Simulation summary

[GGA-PBEsol] hexagonal C1 K1 O5 Pu1 (space group #194): lowest optical phonon at the zone centre (negative if imaginary) = 42.78 cm⁻¹